Computed values

## a 6-atom Cu cluster on α-cristobalite SiO2(101) with 4.9 F per nm², lowest form found, unreacted with the surface
DFT (PBEsol) results
remark: the same calculation in r2SCAN+rVV10 missed its lab check; the program warned about an electronic state
single-atom removal energy, referenced to an isolated adatom on the surface: 3.06 eV

## W_3 on unpassivated Si(100) p(2×2) (buckled-dimer reconstruction), most stable cluster geometry obtained, surface reaction not included
rev-vdW-DF2 results
remark: the same calculation in r2SCAN+rVV10 missed its lab check; may include a change of the surface itself; an atom lies within the surface; rests on an intact structure that is metastable against reacting with the surface; a cluster reacted with the surface in this method; the flat form isn't level
single-atom removal energy, referenced to an isolated adatom on the surface: 1.32 eV

## Ru_6 on graphene, most stable cluster geometry obtained, surface reaction not included
DFT (PBEsol) results
remark: the same calculation in r2SCAN+rVV10 missed its lab check; the program warned about an electronic state
single-atom removal energy, referenced to an isolated adatom on the surface: 3.00 eV

## 5-atom Ti cluster on bare TiN(111), ending in Ti, most stable cluster geometry obtained, surface reaction not included
DFT (PBEsol) results
remark: the same calculation in r2SCAN+rVV10 missed its lab check; includes a change of the slab's own moment; the slab's magnetism may be an artefact
single-atom removal energy, referenced to an isolated adatom on the surface: 0.63 eV

## Ta_3/ML-MoS₂ (ML = monolayer), most stable cluster geometry obtained, surface reaction not included
r2SCAN+rVV10 results
remark: this method missed its lab check; a much lower form may have been missed; rests on an intact structure that is metastable against reacting with the surface
single-atom removal energy, referenced to an isolated adatom on the surface: 4.61 eV

## gold cluster (n = 6) on a bare TaN(100) substrate in the distorted cubic phase, most stable cluster geometry obtained, surface reaction not included
DFT (PBEsol) results
remark: the same calculation in r2SCAN+rVV10 missed its lab check; the thin slab's layers came apart, and that gain counts as binding; a larger cell may hold a lower, longer shape; a soft, vacancy-free slab, unlike the real crystal
single-atom removal energy, referenced to an isolated adatom on the surface: 0.39 eV
fragmentation energy, N → 4 + 2 atoms, both fragments adsorbed: 0.66 eV

## a 6-atom Al cluster on bare Ge(100), with buckled dimers (p(2×2)), lowest form found, unreacted with the surface
rev-vdW-DF2 results
remark: the same calculation in r2SCAN+rVV10 missed its lab check; may include a change of the surface itself; a larger cell may hold a lower, longer shape; rests on an intact structure that is metastable against reacting with the surface; the flat form isn't level
single-atom removal energy, referenced to an isolated adatom on the surface: 0.12 eV

## Ni_6/ML-MoSe₂ (ML = monolayer), most stable cluster geometry obtained, surface reaction not included
rev-vdW-DF2 results
remark: the same calculation in r2SCAN+rVV10 missed its lab check; rests on an intact structure that is metastable against reacting with the surface
single-atom removal energy, referenced to an isolated adatom on the surface: 0.39 eV
fragmentation energy, N → 4 + 2 atoms, both fragments adsorbed: 0.64 eV
fragmentation energy, N → 3 + 3 atoms, both fragments adsorbed: 0.70 eV